DFT results

## Ir1 Rh1 Sn1 Zn1, (110)-oriented film, ca. 9 Å thick, outermost iridium exchanged for platinum
r2SCAN results
work function: 4.86 eV

## Al2 Ir1 Ru3 Ta2 (110) surface in P4mm, 8.7 Å slab
HISS results
work function: 4.73 eV

## Ba1 Ga2 Ge2 (110) surface in Cmcm, 12.2 Å slab
optB88-vdW results
work function: 3.19 eV

## Al2 Co1 Cu1 (110) surface in Fm-3m, 10.2 Å slab
r2SCAN+rVV10 results
work function: 4.83 eV